Calculated properties

## tetragonal Hf2In in I4/mmm, (103) surface plane, top layer Hf2In, then Hf2In
r2SCAN results
surface energy: 1.5 J/m2

## (NH4)2PaF7 in P21/c, (10-1) surface, ending in F over F
r²SCAN+rVV10 results
surface energy: 0.3 J/m2

## Ruddlesden-Popper SrLa2Al2O7 in I4/mmm, (001) surface plane, top layer O, then La
r2SCAN results
surface energy: 1.0 J/m2

## rhombohedral Cs3Tl2Cl9 in R-3c, (10-11) surface plane, top layer Cl (out of CsCl3), then CsCl2 (out of CsCl3) and Tl
r²SCAN+rVV10 results
surface energy: 0.2 J/m2

## SrPdIn2 in Cmcm, (010) surface, ending in Sr over 2 In
r2SCAN results
surface energy: 0.7 J/m2

## rhombohedral Li2BeF4 in R-3, (10-11) surface plane, top layer Be, then Li
r2SCAN results
surface energy: 0.7 J/m2

## SrCo2Sn8 in Cccm, (010) surface, ending in half a plane of Sn over 2 Sn and Sn
r2SCAN results
surface energy: 0.6 J/m2

## rhombohedral Bi6WO12 in R-3, (11-20) surface plane, top layer Bi, then O and BiO
r2SCAN results
surface energy: 0.3 J/m2

## tetragonal CaY4Ag5 in P4/mmm, (001) surface plane, top layer a half layer of Ca, then Ag
r2SCAN results
surface energy: 1.0 J/m2

## cubic Cs2NaYCl6 in Fm-3m, (111) surface plane, top layer a half layer of Na, then CsCl3
r²SCAN+rVV10 results
surface energy: 0.3 J/m2

## monoclinic KMnF4·H2O in C2/c, (101) surface plane, top layer K, then FH
r²SCAN+U results
surface energy: 0.3 J/m2

## orthorhombic Ca2PdPtZn in Imm2, (110) surface plane, top layer a half layer of Zn, then Ca
r2SCAN results
surface energy: 1.0 J/m2